Simulation summary

[PET-OMat-S (machine-learned potential)] AuAlS2 (P4_2/m, tetragonal): frequency of the lowest Γ-point optical mode (negative values denote imaginary frequencies) = 49.93 cm⁻¹
[BLYP] Sn2Te (P6_3/mmc, hexagonal) (remark: doubtful): density of states within about 0.2 eV of the Fermi energy = 0.691 states/eV per atom
[BEEF-vdW] Ti7AlN2 (Fm-3m, cubic): incompressibility = 161 GPa
[MS0] Ag2HgSnS3Se (Pm, monoclinic): cell volume per atom = 26.2 Å³ per atom
[AM05] K2AgCuTe2 (P-6m2, hexagonal): cell volume per atom = 29.7 Å³ per atom
[WC] CdSe (Fm-3m), -0.75% uniaxial strain along [001]: density of states within about 0.2 eV of the Fermi energy = 0.327 states/eV per atom, average Fermi velocity = 4.087 10⁵ m/s
[SevenNet-0 (machine-learned potential)] PdNi2Si2 (I4/mmm): frequency of the lowest Γ-point optical mode (negative values denote imaginary frequencies) = 38.26 cm⁻¹
[DFT-PBEsol] La2Pd2AlInGa4 (Pmm2, orthorhombic): incompressibility = 89 GPa
[DFT-r2SCAN] FeNiF6 (R-3), at 2 GPa: net spin moment = 0.75 Bohr magnetons per atom
[DFT (LDA)] D019 MoCo3, -3% uniaxial strain along [1-100]: density of states within about 0.2 eV of the Fermi energy = 1.050 states/eV per atom, spin polarization around the Fermi energy = 0.68 %, largest local magnetic moment (spin contribution) = 0.096 μB
[DFT-HSE06] Zn6S3Se2Te (R3m), +1.5% shear strain between [0001] and [1-100]: calculated VBM–CBM gap = 1.26 eV
[revPBE0] RbYIn2Br6 (R3, rhombohedral), -0.8% biaxial strain in the (10-10) plane: calculated VBM–CBM gap = 4.87 eV